{"compound": "ZrTiPdIn", "space_group": "P4mm", "system": "neutral Ti-on-In antisite (Ti_{In}), 32-atom cell", "method": "DFT (PBEsol)", "density of states within about 0.4 eV of the Fermi energy [states/eV per atom]": 1.070}